a-Si₃N₄ surface bearing 4.3 NH₂ groups and 4.3 NH groups per nm², reaction N-H* + MoO2(acac)2 → N-MoO2(acac)* + Hacac (MoO2(acac)2 = bis(acetylacetonato)dioxomolybdenum) at a full inhibitor layer of acetic acid (bound by AcOH + NH2* → C2H3O2* + NH3; 4.3 per nm²), 1.16 nm² cell, gas at 10 Pa
functional: transition-state theory on r²SCAN+rVV10
remark: not checked against measurements; an unconfirmed saddle; its edge-sharing tetrahedra may be unusually reactive; one patch of a glass that a learned potential made; the slab has a lower form; with estimated vibrations
Arrhenius activation energy of the reaction from the adsorbed state (250 °C): 1.84 eV
log10 of the prefactor of the reaction from the adsorbed state in s⁻¹ (250 °C): 10.4
log10 of the rate constant of the reaction from the adsorbed state in s⁻¹ (250 °C): -7.3
log10 of the reverse rate constant in s⁻¹ (250 °C): 3.2
log10 of the reaction probability per collision (250 °C): -17.0

a-Al₂O₃ slab with 7.2 surface OH per nm², reaction Mo(CO)6 → Mo(CO)5* + CO at a full inhibitor layer of 1,3-dimethylimidazol-2-ylidene (bound by IMe → IMe*; 0.9 per nm²), 1.11 nm² cell, gas at 10 Pa
functional: transition-state theory on r²SCAN+rVV10
remark: not checked against measurements; one patch of a glass that a learned potential made; the slab has a lower form; with estimated vibrations
Arrhenius activation energy of the reaction from the adsorbed state (250 °C): 1.09 eV
log10 of the prefactor of the reaction from the adsorbed state in s⁻¹ (250 °C): 12.6
log10 of the rate constant of the reaction from the adsorbed state in s⁻¹ (250 °C): 2.1
log10 of the reverse rate constant in s⁻¹ (250 °C): 6.5
log10 of the reaction probability per collision (250 °C): -7.1

Ru (0001), bare, reaction Hf(NMe2)4 → C8H23HfN4* + H* (by C-H scission; Hf(NMe2)4 = tetrakis(dimethylamido)hafnium) at a full inhibitor layer of 2,2,6,6-tetramethyl-3,5-heptanedione (enol) (bound by Hthd → C11H19O2* + ½ H2; 1.9 per nm²), less one molecule per cell,, 1.57 nm² cell, gas at 10 Pa
functional: transition-state theory on r²SCAN+rVV10
remark: not checked against measurements; with estimated vibrations
Arrhenius activation energy of the reaction from the adsorbed state (250 °C): 0.36 eV
log10 of the prefactor of the reaction from the adsorbed state in s⁻¹ (250 °C): 13.1
log10 of the rate constant of the reaction from the adsorbed state in s⁻¹ (250 °C): 9.6
log10 of the reverse rate constant in s⁻¹ (250 °C): 8.2
log10 of the reaction probability per collision (250 °C): -1.7

SiOCH model surface of methylated a-SiO₂ (2.8 Si-CH₃/nm², 1.4 OH/nm²), reaction O-H* + Mo(NtBu)2(NMe2)2 → O-Mo(NtBu)2(NMe2)* + HNMe2 (Mo(NtBu)2(NMe2)2 = bis(tert-butylimido)bis(dimethylamido)molybdenum), 1.45 nm² cell, gas at 10 Pa
functional: transition-state theory on HSE06-D3(BJ)//r²SCAN+rVV10
remark: r2SCAN+rVV10 missed its lab check on sticking probabilities; one patch of a glass that a learned potential made; the slab may have a lower form
Arrhenius activation energy of the reaction from the adsorbed state (250 °C): 0.16 eV
log10 of the rate constant of the reaction from the adsorbed state in s⁻¹ (250 °C): 10.9
log10 of the reverse rate constant in s⁻¹ (250 °C): 6.1
log10 of the reaction probability per collision (250 °C): -0.1

amorphous HfO2 with 6.7 OH per nm², reaction O-H* + HfCp(NMe2)3 → O-Hf(C5H5)(NMe2)2* + HNMe2 (HfCp(NMe2)3 = (cyclopentadienyl)tris(dimethylamido)hafnium) at a full inhibitor layer of butanethiol (bound by BuSH + OH* → C4H9S* + H2O; 3.3 per nm²), less one molecule per cell,, 1.19 nm² cell, gas at 10 Pa
functional: transition-state theory on rev-vdW-DF2//r²SCAN+rVV10
remark: not checked against measurements; an unconfirmed saddle; one patch of a glass that a learned potential made; with estimated vibrations
Arrhenius activation energy of the reaction from the adsorbed state (250 °C): 0.14 eV
log10 of the rate constant of the reaction from the adsorbed state in s⁻¹ (250 °C): 10.1
log10 of the reaction probability per collision (250 °C): -4.8

W (110), bare, reaction HfCp(OMe)3 → C8H13HfO3* + H* (by C-H scission; HfCp(OMe)3 = (cyclopentadienyl)trimethoxohafnium) at a full inhibitor layer of (dimethylamino)trimethylsilane (bound by SiMe3(NMe2) → SiC5H14N* + ½ H2; 2.0 per nm²), less one molecule per cell,, 1.48 nm² cell, gas at 10 Pa
functional: transition-state theory on rev-vdW-DF2//r²SCAN+rVV10
remark: not checked against measurements; with estimated vibrations
Arrhenius activation energy of the reaction from the adsorbed state (250 °C): 0.75 eV
log10 of the rate constant of the reaction from the adsorbed state in s⁻¹ (250 °C): 5.9
log10 of the reaction probability per collision (250 °C): 0.0